First-principles data

PdCuAu₆ (space group P4/mmm) by r2SCAN -> plasma energy ħω_p 7.34 eV, root-mean-square Fermi velocity 10.6 ×10⁵ m/s, λ × ρ0 10.2 ×10⁻¹⁶ Ω m², minimum plasma energy ħω_p 7.32 eV, maximum plasma frequency 7.37 eV, ρ × λ (best axis) 10.2 ×10⁻¹⁶ Ω m²
Hf₂O(AsO₄)₂ (space group C2/m) by HSE06 -> calculated band gap 6.30 eV